Simulation summary

| compound | system | method | remark | co-adsorption energy of both molecules before reaction (negative if bound) [eV] | reaction energy (from the separated reactants to the separated products, at the best site found) [eV] |
|---|---|---|---|---|---|
| amorphous SiO₂ with 4.1 × 10¹⁴ Si-CH₃ groups/cm² | etch step (*O)3Si(CH3) + HF(g) + NH3(g) → (*O)2SiF(CH3) + *OH + NH3(g) (HF breaking the Si-O back bond, with NH3 as the proton's relay), Si center with bond distances of 1.61, 1.64 and 1.66 Å to O and 1.84 Å to C before reaction, 1.66 Å bond cleaved, 1.45 nm² simulation cell | HSE06-D3(BJ)//r²SCAN+rVV10 | not checked against measurements; one patch of a glass that a learned potential made; one site of one small amorphous model | -1.21 | -1.81 |